[PBEsol + Landauer transport] Al impurity in a Σ7 [-111](321) symmetric tilt boundary of FCC Rh, on Rh sites, solute coverage 1.23 atoms/nm² (remark: the same calculation in r2SCAN missed its lab check on pure metals' clean boundaries; may not be converged): specific resistance added to the clean boundary's = -0.007 fΩ m², specific resistance = 0.500 fΩ m², mean electron reflection probability = 53.4 %, Landauer conductance per area = 1.069 ×10¹⁵ S/m²
[r²SCAN+rVV10] Mo(110) with half a monolayer of O adsorbed at three-fold hollows in a (2×1) pattern, surface O atom (bonded to 3 Mo, and to Mo of the adsorbate; level with the adsorbate-free surface's top heavy atom; one of 2 alike) beside reacted MoOCl4 (split into Cl3MoO (on Mo and O) and Cl (on Mo)), 0.89 nm⁻² coverage (remark: other products may be lower): shortest bond length O-Mo = 2.03 Å, longest bond length O-Mo = 2.15 Å, bond length O-Mo (to the adsorbate) = 2.35 Å